DFT results

| compound | case | method | remark | result |
|---|---|---|---|---|
| reaction Al(CH2CHCH2)(N(CH3)2)2* → Al(N(CH3)2)2* + CH2CHCH2* on Al/Co-terminated CoAl(110) | - | harmonic transition-state theory on optB88-vdW//rev-vdW-DF2 | the same calculation in rev-vdW-DF2 missed its lab check on barriers | log10 of the reverse rate constant in s⁻¹ at 300 °C, per site at unit coverages 6.1; reactive sticking coefficient at 300 °C (log10) 0.0 |
| the reaction Ru(PhEt)(chd)(g) + 14 O2(g) → Ru(s) + 14 CO2(g) + 9 H2(g) | PhEt: ethylbenzene, chd: 1,3-cyclohexadiene | optB88-vdW//rev-vdW-DF2 | this method missed its lab check, putting depositions too far uphill | electronic energy change of the reaction, ΔE -55.38 eV; Δ$_{r}$G at 200 °C, p$_{i}$ = 1 bar for every gas -61.02 eV; Δ$_{r}$G at 300 °C, p$_{i}$ = 1 bar for every gas -61.93 eV; Δ$_{r}$G at 400 °C, p$_{i}$ = 1 bar for every gas -62.87 eV |